First-principles data

CuAsSe2 (100) (Pna21), 11.4-Å-thick slab; PBEsol; surface energy per unit area 0.10 J m-2
scheelite-type SrCrO4 (001), 9.2-Å-thick slab; r2SCAN; E_vac − E_CBM 4.57 eV
Ca3Mg4Y2 (P-3m1); MS-B86bl (remark: doubtful: it includes the strain energy of another functional's geometry); formation energy per atom -0.01 eV per atom
Ba2ScBiO6 (R-3), N_O, 1 of 18 replaced; HSE06; theoretical widest band gap in the vicinity of the Fermi level 1.625 eV; theoretical occupied-unoccupied gap 1.517 eV; total spin moment m_s of the cell 1 μB; largest on-site spin moment 0.759 μB
Ti2Co2Cu (P4/mbm); PET-OMat-S (machine-learned potential); formation energy per atom -0.24 eV per atom
YPd5Sn (P4/mmm), Va_Pd⁰ (12-fold site), 28 atoms/cell; PBEsol; electronic DOS in a window of about ±0.4 eV centered on the Fermi energy 0.226 states/eV per atom
Y5Pt4 (C2/m); r2SCAN; mean atomic volume 24.1 A^3/atom
VMoTaO6 (100) (P-421m), 9.5-Å-thick slab; PBEsol; electronic DOS in a window of about ±0.2 eV centered on the Fermi energy 0.404 states/eV per atom
wurtz-stannite Ag2CdSiS4, Cu_Cd, 1 of 4 replaced; DSH (remark: doubtful); total spin moment m_s of the cell 0.000 μB; largest on-site spin moment 0.025 μB
Rb2ZrCl4Br2 (010) (C2/m), 7.2-Å-thick slab; HSEsol; E_vac − E_CBM 3.26 eV
Cs2KIrO6 (Fm-3m), F_O, 1 of 24 replaced; r2SCAN; cell length a 9.016 Å; mean shortest interatomic distance from the doping site 2.171 Å; relative change in mean atomic volume 0.949 %
Rb4SbAsSn2H2 (Pm); PET-OMat-S (machine-learned potential); Hill shear modulus 7.50 GPa; Hill Young's modulus E_H 19.30 GPa; highest phonon frequency at q = 0 for the cell used in the calculation 1347 1/cm; E_mix (ref. Rb2SbSnH and Rb2AsSnH, both P21/m) 4.513 meV/atom; Hill-averaged Poisson ratio 0.286; aggregate compressional wave velocity V_P 2.593 km/s
Zr2Ti2NbN5 (R3m), Va_Zr⁰ (site 2 of 2), 40 atoms/cell; PBEsol (remark: doubtful: the cells may differ in a second way, such as a distortion that only some of them made, so their differences needn't come from the stated change); electronic DOS in a window of about ±0.4 eV centered on the Fermi energy 0.351 states/eV per atom
Cu7In6 (R-3m), (10-11) surface, 4.4 Å film; r2SCAN+D3(BJ)-ATM; theoretical band gap E_g 0.00 eV
Ge2Bi2Se5, Br_Se (next to 3 Bi) in a sheet, with 5% bromine; HSE06 (remark: doubtful: the cells may differ in a second way, such as a distortion that only some of them made, so their differences needn't come from the stated change); theoretical widest band gap in the vicinity of the Fermi level 1.009 eV
NbV2C2 (R-3m), Va_C⁰, relative to the pure elements, supercell of 35 atoms; MACE-MPA-0 (machine-learned potential); E_f 1.66 eV
Y2Ir3Ga (P63/mmc), neutral Ir vacancy, 36-atom cell; PBEsol; electronic DOS in a window of about ±0.4 eV centered on the Fermi energy 0.612 states/eV per atom
ScSb5Se3Te6 (P1), Sc_Sb⁰ (site 2 of 5), relative to the pure elements, supercell of 30 atoms; HSE06+D3(BJ) (remark: doubtful: it includes the strain energy of another functional's geometry); E_f -3.54 eV
Mg2InN (R-3m), Va_Mg⁰, 28 atoms/cell; r2SCAN (remark: doubtful); electronic DOS in a window of about ±0.4 eV centered on the Fermi energy 0.232 states/eV per atom
Ni2PtF8 (C2/m), (001) surface, 12.5 Å film; LDA+U (remark: not the ground state; doubtful: it includes the strain energy of another functional's geometry); surface energy per unit area 0.46 J m-2
Eu3Bi2S4F4 (I4/mmm); r2SCAN+D3(BJ); mean atomic volume 20.2 A^3/atom
NbPdSi (Pnma), Pt_Pd, 1 of 8 replaced; r2SCAN; cell length a 6.458 Å; lattice constant b 3.763 Å; lattice parameter c 7.443 Å; mean dopant–neighbour distance over the 4 closest atoms 2.449 Å; relative change in mean atomic volume 0.089 %
ordered Ba0.75Sr0.25 (11-20) (P-6m2), 8.6-Å-thick slab; PET-OMAD-S (machine-learned potential); surface energy per unit area 0.28 J m-2
SrReF6 (Fm-3m); PBEsol; formation energy per atom -2.76 eV per atom